DFT results

Formula; Method; Remark; Result
surface reaction CHCCCH_ads → CHCCC_ads + H_ads on single-crystal Ru(10-15); harmonic transition-state theory on optB88-vdW//rev-vdW-DF2; the same calculation in rev-vdW-DF2 missed its lab check on barriers; "log10 of the forward rate coefficient in s⁻¹ at 200 °C 5.6; log10 of the forward rate coefficient in s⁻¹ at 300 °C 7.0; log10 of the forward rate coefficient in s⁻¹ at 400 °C 8.0; lg(k_rev/s⁻¹) at 300 °C, site-normalised, unit coverages 5.9; log10 of the reactive uptake coefficient per gas-surface collision at T = 300 °C 0.0"
reaction Mo((CH3)3CN)2(CH3)Cl* + H* → Mo((CH3)3CN)2Cl* + CH4* on Mo(110); harmonic transition-state theory on RPBE//rev-vdW-DF2; "a ligand is bound by another atom than usual; further bonds break past the saddle"; "lg(kf/s⁻¹) at 200 °C, site-normalised, unit coverages 2.2; lg(kf/s⁻¹) at 300 °C, site-normalised, unit coverages 4.1; lg(kf/s⁻¹) at 400 °C, site-normalised, unit coverages 5.4"